First-principles data

According to r2SCAN, Sr₆YAl(BO₃)₆ [R-3] has an elongation ratio of the Wulff shape of 1.128, a flatness of the equilibrium crystal shape of 1, a fraction of the Wulff shape covered by the predominant {hkl} family of 45 %, a mean specific surface energy of the Wulff polyhedron of 1.04 J/m², a formation energy at a particle size of 5 nm of -3.046 eV atom⁻¹ and a sphericity of the Wulff shape of 0.92. At the r²SCAN+rVV10 level, HfTi₅N₆ [C2/m] shows an elongation ratio of the Wulff shape of 1, a flatness of the equilibrium crystal shape of 1, a mean specific surface energy of the Wulff polyhedron of 1.805 J/m², a formation energy at a particle size of 5 nm of -1.835 eV atom⁻¹ and a sphericity of the Wulff shape of 0.81. According to r2SCAN, Lu2MnS4 [Fd-3m] (remark: with most of the surface rearranged) has an elongation ratio of the Wulff shape of 1, a flatness of the equilibrium crystal shape of 1, a fraction of the Wulff shape covered by the predominant {hkl} family of 59 %, a mean specific surface energy of the Wulff polyhedron of 0.743 J/m², a formation energy at a particle size of 5 nm of -1.846 eV atom⁻¹ and a sphericity of the Wulff shape of 0.92. According to r2SCAN, Ni3TeO6-type Mn₂FeWO₆ (remark: with most of the surface rearranged) has an elongation ratio of the Wulff shape of 1 and a mean specific surface energy of the Wulff polyhedron of 0.844 J/m².